Computed values

ωB97M-V with measured sublimation enthalpies run on reaction Ir(EtCp)(cod)(g) + 30 HCOOH(g) → Ir(s) + 45 CO(g) + 51/2 H2(g) + 15 H2O(g), cod: 1,5-cyclooctadiene (remark: this method missed its lab check) finished: ΔH_298K for the reaction = 29.45 eV
ωB97M-V with measured sublimation enthalpies and rev-vdW-DF2's formation energy of the solid run on reaction Ru(acac)2(CO)2(g) + 6 AlH3(N(CH3)3)(g) → RuAl6(s) + 6 N(CH3)3(g) + 2 CH3CHCH2(g) + 6 CO(g) + 10 H2(g), acac: acetylacetonate (remark: this method missed its lab check) finished: ΔH_298K for the reaction = 3.58 eV
ωB97M-V with measured sublimation enthalpies and rev-vdW-DF2's formation energy of the solid run on the reaction 3 Cu(P(CH3)3)Cp(g) + 4 Al(CH3)3(g) → Cu3Al(s) + 3 AlCp(g) + 3 P(CH3)3(g) + 12 CH3(g) (remark: this method missed its lab check) finished: ΔH_298K for the reaction = 21.42 eV
ωB97M(2) with measured sublimation enthalpies run on reaction WO2Cl2(g) + 1/2 CH3OH(g) → W(s) + 1/2 CO(g) + O2(g) + 2 HCl(g) (remark: the same calculation in ωB97M-V missed its lab check) finished: ΔH_298K for the reaction = 6.19 eV
ωB97M-V with measured sublimation enthalpies run on reaction Rh(acac)(cod)(g) + 19 H2O(g) → Rh(s) + 8 CO2(g) + 5 CO(g) + 57/2 H2(g), acac: acetylacetonate, cod: 1,5-cyclooctadiene (remark: this method missed its lab check) finished: ΔH_298K for the reaction = 12.54 eV
ωB97M-V with measured sublimation enthalpies run on reaction Mo(PhMe)2(g) + 20/3 (CH3)2NNH2(g) → Mo(s) + 20/3 CH3NCH2(g) + 20/3 HCN(g) + 22/3 CH4(g) (remark: this method missed its lab check) finished: ΔH_298K for the reaction = 1.23 eV
ωB97M(2) with measured sublimation enthalpies and rev-vdW-DF2's formation energy of the solid run on the reaction Ti(CH3)2Cp2(g) + SiH4(g) → TiSi(s) + 16/7 CpH(g) + 2 H2(g) + 4/7 CH4(g) (remark: the same calculation in ωB97M-V missed its lab check) finished: ΔH_298K for the reaction = 0.46 eV
CCSD(T) with measured sublimation enthalpies and rev-vdW-DF2's formation energy of the solid run on reaction 2 Ni(CH2CHCH2)2(g) + 3 Al(CH3)3(g) → Ni2Al3(s) + 4 CH3CHCH2(g) + 13/4 C2H4(g) + 5/2 CH4(g) finished: ΔH_298K for the reaction = -4.34 eV
ωB97M-V with measured sublimation enthalpies run on reaction Ru(Me-amd)2(CO)2(g) + 3/2 SiH4(g) → Ru(s) + 3/2 SiH3N(C(CH3)(NCH3))(CH3)(g) + 1/2 C2H6(g) + CH2NH(g) + 2 CO(g), Me-amd: N,N'-dimethylacetamidinate (remark: this method missed its lab check) finished: ΔH_298K for the reaction = 0.07 eV
CCSD(T) with measured sublimation enthalpies and rev-vdW-DF2's formation energy of the solid run on reaction 2 Ru(Me-amd)2(CO)2(g) + 6 SiH3Cl(g) → Ru2Si3(s) + 4 CH3NCCH2(g) + 3 SiCl2(g) + 4 HCN(g) + 4 CO(g) + 15 H2(g), Me-amd: N,N'-dimethylacetamidinate finished: ΔH_298K for the reaction = 14.71 eV
CCSD(T) with measured sublimation enthalpies and rev-vdW-DF2's formation energy of the solid run on the reaction 3 MoI4(g) + 2 SiH3N(CH3)2(g) → Mo3Si(s) + SiI4(g) + 2 CH3NCH2(g) + 8 HI(g) finished: ΔH_298K for the reaction = -1.19 eV
ωB97M(2) with measured sublimation enthalpies and rev-vdW-DF2's formation energy of the solid run on the reaction MoCl5(g) + 13 SiHCl3(g) → MoSi2(s) + 11 SiCl4(g) + 13/2 H2(g) (remark: the same calculation in ωB97M-V missed its lab check) finished: ΔH_298K for the reaction = -5.90 eV